{"formula": "amorphous In-Ga-Zn oxide (In:Ga:Zn = 2:1:3)", "case": "In atom (bonded to 6 O; to 5 O without the defect; 2.67 Å from the defect) at interstitial H (charge +1; as a hydroxyl; nearest metals Zn at 2.4 Å, In at 2.5 Å, Zn at 2.7 Å, In at 2.7 Å and Ga at 3.0 Å)", "xc": "r2SCAN", "remark": "not checked against measurements; a learned potential made the glass; includes a lasting rearrangement of the glass; without the cell's charged background, about 0.2 eV higher per unit of positive charge; with the core hole its sign may differ", "In 1s BE shift (initial state only) vs. mean In BE of the defect-free film [eV]": 0.28, "initial-state ΔBE(In 1s) vs. the same atom without the defect [eV]": 0.17}